* InP (indium monophosphide), N-H pair (N<sub>P</sub>–H<sub>i</sub>), in its lowest form at each charge: r²SCAN relaxation volume in charge state +1 with the Fermi level at the valence band maximum -4.6 Å3, relaxation volume (charge state +1, electron reservoir at the CBM) 9.0 Å3, gradient of formation energy against tensile biaxial strain, (001) plane, charge +1, p-type limit (E<sub>F</sub> at VBM) 18 meV/%, strain derivative of the defect formation energy for uniaxial stress along [110] (tensile strain positive), charge state +1, E<sub>F</sub> at the VBM, minimum over defect orientations -17 meV/%, upper limit over orientations of the formation energy vs. tensile strain slope, uniaxial stress along [110], charge +1, Fermi energy at the valence band edge 35 meV/%
* 3C-carborundum in No. 216, Si vacancy (V<sub>Si</sub>), in its lowest form at each charge: r²SCAN (remark: not checked against measurements) relaxation volume in charge state -1 with the Fermi level at the valence band maximum 2.5 Å3, relaxation volume (charge state -1, electron reservoir at the CBM) 2.9 Å3, gradient of formation energy against tensile biaxial strain, (001) plane, charge -1, p-type limit (E<sub>F</sub> at VBM) -47 meV/%, slope of defect formation energy vs. tensile strain, uniaxial stress along [110], charge -1, Fermi level at the valence band edge -25 meV/%
* GaAs (gallium monoarsenide), B-vacancy pair (B<sub>Ga</sub>–V<sub>As</sub>), in its lowest form at each charge: DD-r2SCAN relaxation volume in charge state +1 with the Fermi level at the valence band maximum -23.2 Å3, relaxation volume (charge state +1, electron reservoir at the CBM) -5.0 Å3, (dE_f/dε_∥)_min over orientations, (001) biaxial strain, tension positive, q = +1, E<sub>F</sub> = E<sub>VBM</sub> 97 meV/%, maximum dE_f/dε over defect orientations for biaxial tensile strain in the (001) plane, q = +1, E<sub>F</sub> at the VBM 180 meV/%, strain derivative of the defect formation energy for uniaxial stress along [110] (tensile strain positive), charge state +1, E<sub>F</sub> at the VBM, minimum over defect orientations 6 meV/%, upper limit over orientations of the formation energy vs. tensile strain slope, uniaxial stress along [110], charge +1, Fermi energy at the valence band edge 171 meV/%
* MgO in Fm-3m, Li on Mg's site next to a vacancy of Mg, in its lowest form at each charge: HSE (remark: not checked against measurements) relaxation volume in charge state -1 with the Fermi level at the valence band maximum 2.4 Å3, relaxation volume (charge state -1, electron reservoir at the CBM) -7.9 Å3